Simulation summary

Crystal	Theory	Remark	Result
chalcopyrite CuBS2(101) on top of monoclinic indium niobate (010)	r2SCAN+rVV10	-	interfacial work of separation 0.90 J m-2; shortest interfacial contact distance 1.93 Å; interface dipole Δ 0.28 eV
rutile-type ruthenium dioxide (110) on top of hexagonal AuSn(10-11)	r2SCAN+rVV10	-	interfacial work of separation 1.82 J m-2; shortest interfacial contact distance 2.08 Å; contact potential difference (CPD) 1.08 eV
ZrIr3/3C-SiC(100) Schottky contact	r2SCAN with HSE06 band edges	this method failed its lab check	electron Schottky barrier 0.52 eV; hole Schottky barrier 1.70 eV
LaSi on Si(110), with segregated Ga	r2SCAN with HSE06 band edges	this method failed its lab check	electron Schottky barrier 0.56 eV; hole Schottky barrier 0.56 eV